{"formula": "CaIn4Zn", "sg": "Cmcm", "case": "(110) slab, film 13.0 angstroms in thickness", "xc": "HISS", "remark": "doubtful", "density of states within about 0.2 eV of the Fermi energy [states/eV per atom]": 0.313}
{"formula": "HfVS2Te2", "sg": "P2/m", "xc": "DFT-r2SCAN", "density of states within about 0.2 eV of the Fermi energy [states/eV per atom]": 0.419, "electron spin polarization in an energy window around E_F [%]": 62.35, "maximum local spin moment [μB]": 1.526}